First-principles data

With PBE+D3(BJ), we obtain for a 2D sheet of ordered Hf0.5Ti0.5S2 in P2/m (1 monolayer) an electron affinity of 5.63 eV.
With PBEsol, we obtain for ordered Mg0.5Zn0.5O in P3m1 a lattice constant a of 3.264 Å, a lattice constant c of 10.29 Å, a density of 4.258 g/cm³, a mean distance to the nearest neighbour of 1.973 Å and a shortest distance between two atoms of 1.962 Å.
Calculations on Ge3SSeTe in Cm with PBE yield a volume of 24.4 Å³/atom.
Calculations on a neutral Nb vacancy in HfTaNbC3 in I4mm (30-atom cell, from the pure elements) with PBE yield a formation energy of 4.87 eV.
Calculations on a 2D sheet of ordered WS1.5Te0.5 in Pmc2_1 (2 ML) with vdW-DF-C09 yield a hole mass (harmonic mean over directions) of 1.690 m_e.
Calculations on wurtzite CdS with PBEsol (remark: doubtful) yield a static dielectric constant of 9.6. When it is measured, the static permittivity is 9.02 (single crystal, 300 K, component for shear acoustic mode).
With r2SCAN, we obtain for a (111) thin film of Cr (about 7 Å thick, with manganese in place of the outermost chromium) (remark: doubtful) a work function of 4.00 eV.
With MACE-MPA-0 (machine-learned potential), we obtain for Y3ScSi6N8O6 in Cm a volume of 11.8 Å³/atom.
With PBEsol, we obtain for the (010) MnSbS2Br surface in C2/m (d_slab = 7.6 Å) a largest spin moment on one atom of 4.329 μB.
With LAK, we obtain for a 2D sheet of AlInGa4Se6 (remark: doubtful) an electron affinity of 3.55 eV.
Calculations on the (100) ThPd2Si2 surface in I4/mmm (d_slab = 8.4 Å) with PBEsol yield a work function of 4.20 eV.
With LDA, we obtain for Te substituting for Br in SiPBr in Ima2 (1 in 10) a net spin moment of the cell of 1 μB and a largest spin moment on one atom of 0.335 μB.
Calculations on NbVN2 in P3m1 with PBEsol yield a bulk modulus of 245 GPa.
With AM05, we obtain for a 2D sheet of ordered Hf0.5Ti0.5Te1.5Se0.5 a density of states within about 0.4 eV of the Fermi level of 0.340 states/eV per atom.
With revPBE, we obtain for the (11-20) CuGaOS surface in P3m1 (d_slab = 3.5 Å) an electron affinity of 3.72 eV.
With MS2, we obtain for the (001) surface of rock-salt TaC in Fm-3m (11.1 Å film) a density of states within about 0.2 eV of the Fermi level of 0.314 states/eV per atom.